Task: estimate the r²SCAN + T-matrix result for interstitial Cl in wurtzite AlN (P63mc) (charge +1) (remark: not checked against measurements; the defect's scattering is probably a little low; a weak resonance can come from the cell's size).
Answer: resonance frequency for phonon scattering 4.3 THz

Task: estimate the HSE06 (relaxed in HSE06) result for an O vacancy in amorphous In-Ga oxide (In:Ga = 3:1) (180-atom sample no. 2, Fermi level at the conduction band minimum, against ½O2) (remark: a learned potential made the glass; not checked against measurements).
Answer: formation energy E^f[X^q] of the lowest-energy site, q = +2 1.40 eV and formation energy E^f[X^q] of the lowest-energy site, q = 0 2.46 eV

Q: What does r²SCAN+rVV10 give for wurtzite AlN with Y on 16.7% of the cation sites ((0001) film at -3% biaxial strain, one quasi-random Al40Y8N48 cell, uniform polarization reversal through the layered hexagonal structure) (remark: not checked against measurements)?
A: The switching barrier E_b is 574.8 meV per formula unit and the end-point energy difference of the switching path (final minus initial) at fixed dopant arrangement is 8.1 meV per formula unit.

Q: What does ωB97M-V//r²SCAN+rVV10 give for the reaction Zr(CH3)2* + F* + CH4(g) → Zr(CH3)3* + HF(g) at a top Zr atom (originally bonded to 6 F) on amorphous ZrF4 (a-ZrF4) (cell area 1.39 nm²) (remark: not checked against measurements; one site of one small amorphous model)?
A: The reaction energy of the ligand's uptake is 2.98 eV.

Q: What does r2SCAN give for B trapped at a vacancy in Cu (Fm-3m) (B next to 12 Cu)?
A: The QTAIM atomic charge q(B) is -0.34 e and the boron atomic volume V from Bader partitioning is 10.3 Å³.

Q: What does r²SCAN+rVV10 give for Au adatom on a freestanding h-BN monolayer (remark: the conduction band edge is a weakly bound state; such values missed their lab check)?
A: The (+/0) level's depth below the conduction band minimum is 5.41 eV and the (0/−) level's depth below the conduction band minimum is 2.25 eV.

Task: estimate the HSE06 result for an indium vacancy (VIn) in ZB InP (spin-polarized, total moment 1 μB at charge state -2 and 0 μB at charge state -3).
Answer: (2−/3−) level relative to the valence band maximum 0.94 eV and (2−/3−) level's depth below the conduction band minimum 0.41 eV

Task: estimate the PBEsol ΔSCF on r²SCAN+rVV10 geometries result for a surface O atom (bonded to Al, and to Ti of the adsorbate; accepting an H bond from O; 0.2 Å above the adsorbate-free surface's top heavy atom) beside the adsorbed product of the step O-H* + O-TiCl3* → (O)2TiCl2* + HCl (earlier: TiCl4 binds at O-H and loses Cl as HCl) on hydroxylated α-Al2O3(0001) slab carrying 15.3 bridging OH groups per square nanometer of surface (surface coverage 0.73 nm⁻²) (remark: its lab check passed, but had no case like this; the product may have lower forms).
Answer: E_B(O 1s) (adsorbate-free surface E_vac = 0, calibrated to one experimental line) 534.55 eV and O 1s chemical shift referenced to the substrate's own O 1s line 0.21 eV